1. amorphous HfO2 with 6.7 OH/nm², reaction O-[C4H12NSi]* + Hf(NMe2)4 → O-Hf(NMe2)3* + [C4H12NSi]NMe2 (Hf(NMe2)4 = tetrakis(dimethylamido)hafnium) at a full inhibitor layer of bis(dimethylamino)dimethylsilane (bound by SiMe2(NMe2)2 + H* → SiC4H12N* + C2H7N; 1.7 per nm²), 1.19 nm² slab cell, gas phase at 10 Pa: transition-state theory on ωB97M-V//r²SCAN+rVV10 (remark: not checked against measurements; a higher saddle may lie on the way; an unconfirmed saddle; one patch of a glass that a learned potential made; other bonds change too; with estimated vibrations) lg(k/s⁻¹) for the reaction starting from the adsorbed state, 250 °C -7.4
2. SiOCH model surface of methylated a-SiO2 (2.8 Si-CH3/nm², 1.4 OH/nm²), reaction Ru(tmm)(CO)3 → Ru(tmm)(CO)2* + CO (Ru(tmm)(CO)3 = tricarbonyl(trimethylenemethane)ruthenium) at a full inhibitor layer of bis(dimethylamino)dimethylsilane (bound by SiMe2(NMe2)2 + H* → SiC4H12N* + C2H7N; 0.7 per nm²), 1.45 nm² slab cell, gas phase at 10 Pa: transition-state theory on rev-vdW-DF2//r²SCAN+rVV10 (remark: not checked against measurements; a spectator ligand has slipped on or left its metal; from a constrained structure, not a true saddle; one patch of a glass that a learned potential made; the constraint may raise the top; the slab may have a lower form; the true top may be higher; with estimated vibrations) lg(k/s⁻¹) for the reaction starting from the adsorbed state, 250 °C -11.5